Simulation summary

Task: estimate the PW91 result for CaAgGaSb2 (P3m1) (-2% biaxial strain in the (0001) plane).
Answer: density of states within about 0.2 eV of the Fermi level 0.284 states/eV per atom

Q: What does PBE give for hexagonal Co2Pd2GeSi (P-6m2, No. 187) (remark: not the ground state)?
A: The density of states within about 0.2 eV of the Fermi level is 0.653 states/eV per atom, the spin polarisation near the Fermi level is -32.86 % and the largest spin moment on one atom is 1.170 μB.

Q: What does AM05 give for tetragonal NbGeSb (P4/nmm, No. 129) (+3% uniaxial deformation along [110], cell otherwise fixed)?
A: The density of states within about 0.2 eV of the Fermi level is 0.295 states/eV per atom.

Q: What does PBE give for trigonal Hg3S2Se (P-3m1, No. 164) (remark: doubtful)?
A: The density of states within about 0.2 eV of the Fermi level is 0.457 states/eV per atom.

Q: What does PBEsol give for tetragonal FeMn (P4/mmm, No. 123) (remark: doubtful)?
A: The density of states within about 0.2 eV of the Fermi level is 1.476 states/eV per atom and the mean Fermi velocity is 3.303 10⁵ m/s.

Q: What does RPBE give for trigonal Ga2NP (P3m1, No. 156) (using the Al2NP cell parameters)?
A: The density of states within about 0.2 eV of the Fermi level is 0.072 states/eV per atom.

Task: estimate the PBEsol result for orthorhombic NiPtNb (Imm2, No. 44) (using the VPtNi cell parameters).
Answer: density of states within about 0.2 eV of the Fermi level 0.592 states/eV per atom and mean Fermi velocity 5.184 10⁵ m/s

Q: What does PBE give for monoclinic NiCoGeSi (P21, No. 4) (-2% equibiaxial strain in (001))?
A: The density of states within about 0.2 eV of the Fermi level is 0.428 states/eV per atom, the energy relative to the unstrained cell is 7.135 meV/atom and the mean in-plane stress, positive in tension is -4.940 GPa.

Q: What does WC give for V2Ni (Fm-3m)?
A: The density of states within about 0.2 eV of the Fermi level is 1.925 states/eV per atom and the mean Fermi velocity is 2.315 10⁵ m/s.

Q: What does WC give for tetragonal CrBaSb2 (I4/mmm, No. 139) (P = 6 GPa)?
A: The density of states within about 0.2 eV of the Fermi level is 0.654 states/eV per atom and the largest spin moment on one atom is 3.247 μB.

Task: estimate the PBEsol result for rock-salt VC (Fm-3m).
Answer: density of states within about 0.2 eV of the Fermi level 0.541 states/eV per atom and mean Fermi velocity 4.819 10⁵ m/s

Task: estimate the PBE result for orthorhombic ZrHf4C2N3 (Imm2, No. 44).
Answer: density of states within about 0.2 eV of the Fermi level 0.243 states/eV per atom

Task: estimate the LDA result for a sheet of TaWSe4.
Answer: density of states within about 0.2 eV of the Fermi level 0.550 states/eV per atom

Task: estimate the r2SCAN result for hexagonal BaAs2 (P6/mmm, No. 191).
Answer: density of states within about 0.2 eV of the Fermi level 0.462 states/eV per atom

Task: estimate the optB88-vdW result for triclinic In4P3Cl3 (P-1, No. 2) (-2% equibiaxial strain in (001)).
Answer: density of states within about 0.2 eV of the Fermi level 0.349 states/eV per atom, energy relative to the unstrained cell 4.182 meV/atom and mean in-plane stress, positive in tension -1.231 GPa

Task: estimate the PBEsol result for tetragonal Ni2Fe (I4/mmm, No. 139).
Answer: density of states within about 0.2 eV of the Fermi level 0.846 states/eV per atom, mean Fermi velocity 3.562 10⁵ m/s, spin polarisation near the Fermi level -57.52 % and largest spin moment on one atom 2.660 μB

Task: estimate the vdW-DF result for monoclinic Cu5Ni (C2/m, No. 12).
Answer: density of states within about 0.2 eV of the Fermi level 0.463 states/eV per atom

Task: estimate the LDA result for trigonal PtSnVSe6 (P3m1, No. 156).
Answer: density of states within about 0.2 eV of the Fermi level 0.381 states/eV per atom, spin polarisation near the Fermi level 70.05 % and largest spin moment on one atom 1.314 μB

Task: estimate the revTPSS result for tetragonal ordered W0.5Mo0.5O3 (P4/mmm, No. 123) (P = 7.5 GPa) (remark: doubtful).
Answer: density of states within about 0.2 eV of the Fermi level 0.078 states/eV per atom

Q: What does LDA give for HfTe2 (P-3m1)?
A: The density of states within about 0.2 eV of the Fermi level is 0.314 states/eV per atom and the mean Fermi velocity is 5.609 10⁵ m/s.

Task: estimate the rSCAN result for monoclinic NiPdCo2Ge4 (Pm, No. 6) (using the Pt2PdNiGe4 cell parameters).
Answer: density of states within about 0.2 eV of the Fermi level 0.378 states/eV per atom

Q: What does r2SCAN give for orthorhombic SbNbS4 (Cmmm, No. 65)?
A: The density of states within about 0.2 eV of the Fermi level is 0.261 states/eV per atom.

Q: What does PBE+D3(BJ) give for rhombohedral GeInSbSe4 (R3m, No. 160) (using the GeBiSbSe4 cell parameters)?
A: The density of states within about 0.2 eV of the Fermi level is 0.370 states/eV per atom.

Q: What does PBE+SOC give for tetragonal AuSrSi3 (I4mm, No. 107) (+2.25% equibiaxial strain in (001))?
A: The density of states within about 0.2 eV of the Fermi level is 0.292 states/eV per atom.

Task: estimate the r2SCAN result for rutile molybdenum(IV) oxide (P42/mnm, No. 136).
Answer: density of states within about 0.2 eV of the Fermi level 0.190 states/eV per atom, spin polarisation near the Fermi level 100 % and largest spin moment on one atom 1.170 μB

Task: estimate the r2SCAN+rVV10 result for tetragonal Ag3Co3Fe2 (P4mm, No. 99) (uniaxial strain ε = +0.75% along [001]).
Answer: density of states within about 0.2 eV of the Fermi level 0.634 states/eV per atom and largest spin moment on one atom 3.130 μB

Task: estimate the PBE result for rhombohedral VCrO3 (R3c, No. 161) ([1-100], [11-20] shear strain component = +3%).
Answer: density of states within about 0.2 eV of the Fermi level 0.499 states/eV per atom, spin polarisation near the Fermi level -100 %, largest spin moment on one atom 2.102 μB, energy relative to the unstrained cell 2.347 meV/atom and shear stress 2.532 GPa

Task: estimate the PBEsol result for cubic Pt6FeMn (Fm-3m, No. 225).
Answer: density of states within about 0.2 eV of the Fermi level 0.917 states/eV per atom, spin polarisation near the Fermi level -3.82 % and largest spin moment on one atom 3.754 μB

Q: What does PBEsol give for Ta2Nb2CN3 (I4/mmm) (+1.5% biaxial strain in the (001) plane)?
A: The density of states within about 0.2 eV of the Fermi level is 0.458 states/eV per atom, the energy relative to the unstrained cell is 11.57 meV/atom and the mean in-plane stress, positive in tension is 11.44 GPa.

Task: estimate the AM05 result for cubic SnInLi2 (Fm-3m, No. 225) (P = 8 GPa).
Answer: density of states within about 0.2 eV of the Fermi level 0.241 states/eV per atom

Q: What does LDA give for rhombohedral MoZrSi2 (R-3m, No. 166)?
A: The density of states within about 0.2 eV of the Fermi level is 0.636 states/eV per atom and the mean Fermi velocity is 3.382 10⁵ m/s.

Task: estimate the PBE result for monoclinic Ni3CoGe2Si2 (Pm, No. 6) (uniaxial strain ε = -1.5% along [010]).
Answer: density of states within about 0.2 eV of the Fermi level 0.295 states/eV per atom